Computed values

Crystal; Theory; Remark; Segregation energy from the same defect in bulk CuAl2 (negative if bound) [eV]
diffusion of the pair of substitutional Si and a vacancy on Cu sites along the (101)[010] symmetric tilt grain boundary in θ-CuAl2; DFT (r2SCAN); "not checked against measurements; a lower structure of the clean boundary exists"; -0.03